PET-OMat-S (machine-learned potential) gives Fe₂Co₂Al (R3̄m, rhombohedral) an energy of formation of -0.24 eV/atom.
PBEsol predicts that CsK₂F₃ (P3̄m1, trigonal) has a shear modulus (Hill average) of 15.43 GPa, a Young's modulus (Hill average) of 39.53 GPa, an elastic constant C11 of 49.11 GPa, an elastic constant C12 of 18.58 GPa and an elastic constant C13 of 22.28 GPa.
HSE06+D3 predicts that ScInS₃ (P2₁/m, monoclinic) (+0.75% uniaxial strain along [010]) has a volume of 24.8 Å³/atom.
MACE-MPA-0 (machine-learned potential) gives Zr4AuSnC2 (P-6m2) a lowest optical phonon at the zone centre (negative if imaginary) of 59.39 cm⁻¹.
SevenNet-l3i5 (machine-learned potential) gives Na₃TaO₄ (C2/m, monoclinic) an energy of formation of -2.23 eV/atom.
PBEsol predicts that YZnGa₂ (P4/mmm, tetragonal) has a density of states within about 0.2 eV of the Fermi level of 0.292 states/eV per atom, a mean Fermi velocity of 8.399 10⁵ m/s, a shear modulus (Hill average) of 56.84 GPa, a Young's modulus (Hill average) of 137.6 GPa, an elastic constant C11 of 142.0 GPa and an elastic constant C12 of 42.59 GPa.
r2SCAN gives Hg₂Zn₂S₃Te (P3m1, trigonal) a lowest optical phonon at the zone centre (negative if imaginary) of 16.37 cm⁻¹.
r2SCAN gives HfTiSi₂O₈ (C222, orthorhombic) a volume of 10.6 Å³/atom.